Within RPBE on r2SCAN+rVV10 geometries, a shorted capacitor of wurtzite AlN (0001) between Mo-ended MoN(0001) electrodes (8 cation planes thick, NiAs-type MoN strained to fit the film, abrupt single-domain model) (remark: the same calculation in HSE06 missed its lab check) is found to have an n-type SBH (polarization away from the interface) of 2.07 eV, a Schottky barrier for electrons Φ_Bn (P toward the contact) of 2.72 eV, a φ_Bp at the interface where P points from the electrode into the film of 2.28 eV and a depth of the valence-band maximum below the electrode Fermi level (P toward the interface) of 1.63 eV. Interstitial H next to interstitial H in rutile TiO2 (P42/mnm) (charge +1, spin 1/2, about C1 symmetry, nucleus: H with 1 O at 0.98 Å, part of the defect, 6.18 Å from the atom with the most spin) was studied in r2SCAN on HSE06 geometries (remark: this charge is never the stable one), where its isotropic ¹H HFCC a_iso equals 0.01 MHz, its ¹H dipolar hyperfine coupling T (A∥ = a_iso + 2T) equals 0.23 MHz and its Voronoi atomic spin population ρ equals 0.000 electrons. monoclinic (P21/c) HfO2 with Mg on 3.12% of the cation sites and compensating vacancies on 1.56% of the O sites (clamped to the polar phase's (001) plane at 0% biaxial strain, in its own lowest orientation, one quasi-random Hf31MgO63 cell) was studied in DFT-r2SCAN (remark: not checked against measurements), where its smallest of the three pseudocubic lattice parameters equals 5.028 Å, its intermediate axis length of the pseudocubic unit cell equals 5.239 Å and its length of the longest pseudocubic cell edge equals 5.277 Å. Within DFT-HSE06, N-site Ge (Ge_N) in 2H-AlN (charge-state-specific ground-state geometry) (remark: not checked against measurements) is found to have an ε(0/-1) − E_VBM at ΔV/V = -1.5% (hydrostatic) of 2.962 eV, an ε(0/-1) − E_VBM at ΔV/V = +1.5% (hydrostatic) of 2.900 eV, a defect level E(0/-1) − E_v, (001) biaxial strain of -2% of 3.287 eV, a defect level E(0/-1) − E_v, (001) biaxial strain of +2% of 2.743 eV, a defect level E(0/-1) − E_v in the most stable orientation, uniaxially stressed along [100] to -1% strain of 3.049 eV and a defect level E(0/-1) − E_v in the most stable orientation, uniaxially stressed along [100] to +1% strain of 2.907 eV. Within DFT-r2SCAN, an O atom (neighbours Ga at 1.91 Å (which has 4 O), In at 1.99 Å (4 O), In at 2.04 Å (5 O); 2.8 Å from the defect) at an O vacancy holding one H (charge +1; as H on metal; the missing O was bonded to 2 In and 1 Ga; nearest metals Ga at 1.8 Å, In at 2.3 Å, In at 2.7 Å, Zn at 3.2 Å and In at 3.5 Å) in amorphous InGaZnO4 of low density (4.75 g/cm³) (remark: not checked against measurements; a learned potential made the glass; without the cell's charged background, about 0.2 eV higher per unit of positive charge; with the core hole its sign may differ) is found to have an initial-state O 1s core-level binding energy shift relative to the O average in the defect-free film of 0.25 eV and an initial-state O 1s core-level binding energy shift relative to the same atom in the defect-free structure of 0.36 eV. Within LC-ωPBE-D3(BJ)/SMD//B3LYP-D4, the aqueous cleavage of the Si-N bond of SiH3-NHSiH3 (a cluster model of hydrogen-rich nitride or polysilazane) by F⁻ (3 added explicit waters, c(etchant) = 1 mol/L, along the associative path) (remark: this method missed its lab check; no saddle was found, so a constrained structure stands in for it) is found to have a ΔG(TS3, Si–N cleavage) vs. separated reactants at 25 °C of 81.5 kJ/mol. Within PBE0-D3(BJ)/SMD//B3LYP-D4 with no outer waters, the aqueous conversion of [HfF(OH)(H2O)5]²⁺ (distorted pentagonal bipyramidal, singlet) to [HfF(OH)(H2O)4]²⁺ (octahedral, singlet) (mass-balanced with liquid-phase water) (remark: not checked against measurements) is found to have a standard Gibbs free energy change at 25 °C of 9.9 kJ/mol. the aqueous reaction with reactants Si(NH2)3(NHSiF3) and H2O and products SiF3(NH2) and Si(OH)(NH2)3 (in pure water, 1 M undissociated molecules, continuum solvation only) was studied in ωB97M-V/C-PCM//B3LYP-D4 (remark: checked against only a few measurements), where its Gibbs free energy change for the reaction at 25 °C equals -42.6 kJ/mol. the gas-phase dissociation BCl3(PMe3)⁻ (in loosely held pieces) → BCl3⁻ + PMe3 was studied in ωB97M-V//ωB97X-D3(BJ) (remark: not checked against measurements; the ion is at best metastable; a dipole-bound anion wouldn't show in this basis), where its 0 K dissociation energy equals 0.26 eV. An O atom (bonded to 3 In and 1 Zn; 3.76 Å from the defect) at interstitial H (charge -1; as a hydroxyl; nearest metals In at 2.4 Å, Zn at 2.5 Å, In at 2.6 Å, Zn at 2.6 Å and Ga at 3.5 Å) in amorphous InGaZnO_x (In/Ga/Zn molar ratio 1/1/4) was studied in DFT-r2SCAN (remark: not checked against measurements; a learned potential made the glass; it may ionize in a larger cell; metals trap two of the electrons, and in HSE06 such forms are almost never as stable as charge +1; without the cell's charged background, about 0.2 eV higher per unit of positive charge; with the core hole its sign may differ), where its initial-state O 1s core-level binding energy shift relative to the O average in the defect-free film equals -0.21 eV and its initial-state O 1s core-level binding energy shift relative to the same atom in the defect-free structure equals 0.10 eV. Within scalar-relativistic r2SCAN, the potassium–arsenic neutral-atom pair in isolation (lowest-energy state found, classical scattering from the repulsive branch, As incident on K at rest, as a function of laboratory energy) (remark: not checked against measurements) is found to have a nuclear stopping cross section at 292 eV of 511 eV Å², a nuclear stopping cross section at 875 eV of 897 eV Å², a nuclear stopping cross section at 2916 eV of 1450 eV Å² and a nuclear stopping cross section at 8749 eV of 2140 eV Å². The band of the O-H stretch of hydrogen-bonded OH bonded to Hf and Si (one mode per cell) at the reacting site before the step O-H* + O-HfCl3* → (O)2HfCl2* + HCl (earlier: HfCl4 binds at O-H and loses Cl as HCl) on a-SiO2 surface at a coverage of 4.1 OH/nm² (simulation cell of 1.5 nm²) was studied in r2SCAN+rVV10 (remark: such values missed their lab check in r2SCAN+rVV10; one small patch, and a learned potential made the glass), where its wave number (harmonic) equals 3461 cm-1 and its harmonic frequency of the deuterated isotopologue (D replacing H) equals 2520 cm-1. A surface Ru atom (bonded to 9 Ru, and to 2 C of the adsorbate; 0.2 Å above the adsorbate-free surface's top heavy atom) beside reacted tricarbonyl(1,3-cyclohexadiene)ruthenium (split into C8H8O2Ru (on Ru) and CO (on Ru)) on pristine Ru(0001) (at a coverage of 0.99/nm²) was studied in PBEsol ΔSCF on r2SCAN+rVV10 geometries (remark: its lab check passed, but had no case like this; other products may be lower), where its Ru 3d5/2 binding energy (referenced to the Fermi level, calibrated to one measured line) equals 279.77 eV and its ΔBE(Ru 3d5/2) vs. the substrate peak equals -0.22 eV. the argon–rhodium neutral-atom pair in isolation (spin treatment: unrestricted, state: lowest found) was studied in scalar-relativistic PBE0 (remark: unlike r2SCAN's), where its net unpaired electron count at an internuclear distance of 0.25 Å equals 1. Within ωB97M-V/SMD//B3LYP-D4, the aqueous cleavage of the Si-N bond of Si(OH)3-NHSiH3 (a cluster model of silicon nitride) by water (helped by NH4⁺) (3 added explicit waters, c(etchant) = 1 mol/L, along the associative path) (remark: this method missed its lab check; ωB97M-V's Si-N barriers are far below those from measured etch rates) is found to have a free energy of activation ΔG_act (25 °C, max. rise from reactants or any prior minimum) of 71.1 kJ/mol, a log10 of the pseudo-first-order Eyring rate constant per bond in s⁻¹ at 25 °C and 1 mol/L etchant of 0.3 and a log10 of the bimolecular Eyring rate constant per bond (L mol⁻¹ s⁻¹, 25 °C, dilute limit) of 0.3. Within rev-vdW-DF2, HBr on clean Rh(111) (coverage 1.01 per nm², reacted: split into Br (on Rh) and H (on Rh), 1 Br-H bond opened) (remark: the same calculation in r2SCAN+rVV10 missed its lab check; other products may be lower) is found to have an energy of reactive adsorption from the gas phase, negative for exothermic adsorption of -2.23 eV. Within r2SCAN+rVV10, hydroxylated bixbyite In2O3 (111) surface, bridging OH density 3.4 nm⁻², following replacement of 3.4 OH nm⁻² by F (cell area 1.78 nm²) is found to have a slab VBM vs. vacuum of -7.27 eV and a CBM of the slab vs. vacuum of -5.50 eV. Within transition-state theory on r2SCAN+rVV10, the reaction aniline → NHPh* + H* (by N-H scission) on wurtzite-structure (B4) CoO(0001) with 5.7 bridging OH per nm², standing in for the native oxide of cobalt (supercell area 1.40 nm², p_gas = 10 Pa) (remark: this method missed its lab check on sticking probabilities; a lower path may exist; includes a rearrangement of the surface; the product can fall back, so it assumes a further step that takes 1 s; with estimated vibrations) is found to have a log10 of the site-normalized net reaction rate in s⁻¹ at 150 °C, with competing channels neglected of -5.6, a log10 of the site-normalized net reaction rate in s⁻¹ at 250 °C, with competing channels neglected of -5.1, a log10 of the site-normalized net reaction rate in s⁻¹ at 350 °C, with competing channels neglected of -6.4 and a log10 of the site-normalized net reaction rate in s⁻¹ at 450 °C, with competing channels neglected of -7.5. an AbA CaC AbA-stacked WSe2/MoSe2/WSe2 heterotrilayer (atomic planes listed from the bottom, A/B/C for anions, layers strained to share one in-plane unit cell) was studied in HSE06 on r2SCAN+rVV10 geometries (remark: not checked against measurements), where its computed band gap equals 1.59 eV. Within scalar-relativistic r2SCAN, an isolated pair of neutral Ne and Co atoms (lowest electronic state found, relative to the separate atoms) (remark: not checked against measurements; r2SCAN's free Co atom has a configuration that isn't the lowest in CCSD(T)) is found to have a pair potential V(r) at r = 1.3 Å of 9.721 eV, a pair potential V(r) at r = 1.4 Å of 6.034 eV, a pair potential V(r) at r = 1.5 Å of 3.822 eV, a pair potential V(r) at r = 1.6 Å of 2.359 eV, a pair potential V(r) at r = 1.8 Å of 0.940 eV and a pair potential V(r) at r = 2 Å of 0.404 eV. the gas-phase dissociative ionization e⁻ + SiH3(dmae) → SiH3 + dmae⁺ (rearranged) + 2 e⁻ (dmae: 2-dimethylaminoethoxo) was studied in CCSD(T)//ωB97X-D3(BJ) (remark: not checked against measurements), where its 0 K thermochemical limit for the reaction equals 9.55 eV. perovskite YScO3 (stress-free, space group Pnma, pseudocubic axes a ≤ b ≤ c, single domain at 0 K and fixed strain) was studied in r2SCAN+rVV10 with PBEsol's Born charges and ε∞, where its minimum principal static relative permittivity equals 21.0, its intermediate principal value of the static permittivity tensor equals 24.2 and its largest principal component of the total (electronic + ionic) static dielectric tensor equals 32.5. an interstitial O2 molecule in amorphous In-Ga-Zn oxide (In:Ga:Zn = 3:1:2) (at a site beside a void where it rests at charge 0 as a triplet O2 molecule, with O bonded to no metal, and O bonded to no metal) was studied in DFT-HSE06 (remark: a learned potential made the glass; not checked against measurements, and a related check on crystals missed; one site in one model), where its transition level ε(0/2−) measured down from the CBM equals 0.03 eV, its transition level ε(0/−) measured down from the CBM equals 0.28 eV and its transition level ε(−/2−) measured down from the CBM equals -0.21 eV. O atoms dispersed at random in the lattice interstices of CoSi2 (Fm-3m, cubic) (12.1 defects per 100 lattice sites) was studied in LDA on PBEsol geometries, where its DOS at E_F equals 0.27 states/(eV atom). Within DFT-r2SCAN, Al substituting for Sc at the coincidence interface of Al3Sc(111) with Si-terminated 3C-SiC(111) (preferred site, one antisite defect in every 1.16 nm², 4:13 surface cells coincident, 13.9° twist, SiC lattice strained by 4.1% and 4.1%) (remark: an idealized interface, with no sites tried inside the SiC) is found to have a shortest Al-Si bond length at the antisite atom of 2.50 Å, a shortest Al-Al bond length at the antisite atom of 2.78 Å, a Bader charge of the Al antisite of 0.78 e and a Voronoi atomic volume of the antisite Al atom of 16.8 Å³. Within r2SCAN-D4//ωB97X-D3(BJ), the gas-phase dissociation Rh(C5Me5)(CO) → Rh(C5Me5) + CO (remark: not checked against measurements; a ground state's spin is unsure) is found to have a BDE(0 K) of 2.50 eV. Within scalar-relativistic r2SCAN, the beryllium–silicon neutral-atom pair in isolation (best candidate found for the electronic ground state) is found to have an energy of the highest occupied orbital at an internuclear distance of 1.2 Å of -5.45 eV, an energy of the highest occupied orbital at an internuclear distance of 1.3 Å of -5.07 eV, an energy of the highest occupied orbital at an internuclear distance of 1.4 Å of -4.76 eV, an energy of the highest occupied orbital at an internuclear distance of 1.5 Å of -5.26 eV, an energy of the highest occupied orbital at an internuclear distance of 1.6 Å of -5.40 eV and an energy of the highest occupied orbital at an internuclear distance of 1.8 Å of -5.53 eV. Within LDA on r2SCAN+rVV10 geometries, a TiN(110)/Pca2_1-Hf0.5Zr0.5O2(001)/TiN(110) heterostructure under short-circuit boundary conditions (ordered alloy, 8 cation layers thick, TiN (NaCl structure) strained to the film's in-plane lattice, single-domain state, abrupt interfaces, polarization zero at cubic fluorite) (remark: the same calculation in r2SCAN+rVV10 missed its lab check; includes any change in the interface's bonding) is found to have an n-type SBH difference between polarization states (away from minus toward the electrode) of 1.06 eV. The reaction B-O + NH3 → B-NH2 + H-O of one molecule with one B-O bond in borosilicate glass with an atomic ratio B:Si = 4:15 (modeled as Si30B8O72) (single representative site, bond length 1.36 Å, bond angle 145° at the leaving O, nearest neighbors 3 O for the attacked B and 1 B and 1 Si for the leaving O) was studied in rev-vdW-DF2 on r2SCAN+rVV10 geometries (remark: not checked against measurements; the glass is a bond-switching model; other bonds change too), where its energy of the pre-reaction complex relative to the gas-phase molecule and the bare glass equals -1.00 eV. Within r2SCAN+rVV10//rev-vdW-DF2, CH3C(CH3)(O)NC(CH3)N* → CH3C(CH3)O* + CH3C(N)N* on Cu(111) (remark: not checked against measurements) is found to have a reaction energy for separately adsorbed reactants and products of 0.98 eV. the gas-phase reaction GaCl2(NEt2) → GaCl2(NHEt) + C2H4 was studied in r2SCAN-D4//PBE0-D3(BJ) (remark: not checked against measurements), where its ΔH_298K for the reaction equals 80.4 kJ/mol. Within rev-vdW-DF2//r2SCAN+rVV10, a full inhibitor layer of (dimethylamino)trimethylsilane (bound by SiMe3(NMe2) → SiC5H14N* + ½ H2) on bare Co(0001) (1.47 nm² cell, 2.0 molecules per nm²) (remark: r2SCAN+rVV10 missed its lab check on layers' densities and losses) is found to have a layer-averaged reaction energy per molecule of -0.48 eV and a reaction energy for refilling the vacancy left by the most weakly bound molecule of -0.38 eV.